DFT results

Ba$_2$ZnSi$_3$ (space group P6/mmm) by r²SCAN+rVV10 -> net magnetic moment μ 0.00 μB/atom
Sr$_5$Pt$_2$Zn$_5$ (space group C2/m), V$_{\mathrm{Zn}}^{0}$ by DFT (r2SCAN) -> change in total cell magnetization due to one vacancy 0.00 μB